We ran rev-vdW-DF2 on MoTiSe3Te (space group P2_1/m) (+0.5% uniaxial strain along [100]) and found that its largest Se–ligand distance in the first coordination shell is 2.583 angstrom and its average lateral strain is -0.157 %.